Computed values

compound, case, method, remark, reaction energy of the ligand uptake step [eV]
a-Al2O3 with an areal fluorine density of 7.2×10¹⁴ cm⁻², "reaction Al(CH3)2* + F* + Al(CH3)3(g) → Al(CH3)3* + AlF(CH3)2(g) at a top Al atom (originally bonded to 2 O and 2 F), periodic surface cell, 1.11 nm² in area", HSE06-D3(BJ)//r2SCAN+rVV10, "not checked against measurements; a state may be metastable; one patch of a glass that a learned potential made; the surface is metastable, as it has a lower form", 1.19